Calculated properties

formula & symmetry & case & functional & remark & result \\
\hline
Ag3BiS4 & I-42m & - & HSE06 hybrid DFT & - & E$_{f}$ -0.1 eV per atom \\
RbKCaH$_{4}$ & I4mm, tetragonal & - & r2SCAN+D3(BJ) & - & ε$_{s}$ 10 \\
MnCo$_{7}$ & Fm$\bar{3}$m, cubic & - & r2SCAN+rVV10 & - & mean density of states in a window of roughly ±0.2 eV centred on E$_{F}$ 0.623 states/eV per atom; spin polarisation of the electronic states near the Fermi level -57.35 %; max. atomic spin moment m$_{s}$ 3.354 Bohr magnetons \\
Pd$_{2}$Ga$_{3}$ & P$\bar{3}$m1, trigonal & - & PET-OMat-S (machine-learned potential) & - & polycrystalline shear modulus in the Voigt-Reuss-Hill approximation 29.34 GPa; Hill-averaged Young's modulus 80.04 GPa; elastic constant C$_{11}$ 129.6 GPa; elastic constant C$_{12}$ 72.53 GPa; elastic constant C$_{13}$ 75.97 GPa; elastic constant C$_{33}$ 188.7 GPa \\
Al$_{3}$P$_{2}$As & P$\bar{4}$m2, tetragonal & - & GFN1-xTB (tight binding) & - & polycrystalline shear modulus in the Voigt-Reuss-Hill approximation 34.28 GPa; Hill-averaged Young's modulus 88.29 GPa; elastic constant C$_{11}$ 123.1 GPa; elastic constant C$_{12}$ 30.38 GPa; elastic constant C$_{13}$ 54.33 GPa; elastic constant C$_{33}$ 99.65 GPa \\
BiSbS3 & Pmn21 & - & rVV10 & without LO-TO splitting & highest-frequency Γ mode without LO–TO splitting 296 cm^-1 \\
BaNi$_{3}$O$_{4}$ & Cmmm, orthorhombic & - & DFT (PBEsol) & - & volume per atom 14 Å³/atom \\
GaAl$_{2}$P$_{3}$ & Immm, orthorhombic & - & PET-OMAD-S (machine-learned potential) & - & lowest zone-center optical phonon frequency (negative if imaginary) 93.64 cm^-1 \\
CsLi2RhCl6 & R-3 & - & PBEsol+DMFT & - & max. long-lived d moment (PM state) 0.040 Bohr magnetons; max. instantaneous d moment 1.081 Bohr magnetons \\
ZrSi2C3 & Imm2 & +3% uniaxial strain along [010], other dimensions held & PET-OMAD-S (machine-learned potential) & without LO-TO splitting & highest-frequency Γ mode without LO–TO splitting 738 cm^-1 \\
KNaTl$_{2}$I$_{4}$ & P2/m, monoclinic & -3% uniaxial strain along [100] & r2SCAN meta-GGA & - & lowest zone-center optical phonon frequency (negative if imaginary) 20.59 cm^-1; average electronic part of the relative permittivity 3.892; mean long-wavelength refractive index 1.973 \\
Hf3TiPd2 & P4mm & - & PET-MAD-S 1.6 (machine-learned potential) & - & volume per atom 18 Å³/atom \\
In$_{2}$Al$_{2}$P$_{3}$Sb & R3m, rhombohedral & +1% biaxial strain in the (11-20) plane & r2SCAN meta-GGA & - & total energy per atom referenced to zero strain 2.203 meV/atom; ⟨σ$_{∥}$⟩ (tension positive) 1.387 GPa \\
KNaLi$_{2}$Be$_{4}$Sb$_{4}$ & C2/m, monoclinic & - & PET-OMAD-S (machine-learned potential) & - & E$_{f}$ -0.2 eV per atom \\
Mg$_{2}$PtPd & P4/mmm, tetragonal & - & MS1 & - & mean density of states in a window of roughly ±0.2 eV centred on E$_{F}$ 0.204 states/eV per atom; mean carrier speed at the Fermi energy 11.65 10⁵ m/s \\
Cd$_{5}$HgO$_{6}$ & C2/m, monoclinic & - & SevenNet-l3i5 (machine-learned potential) & - & volume per atom 14 Å³/atom \\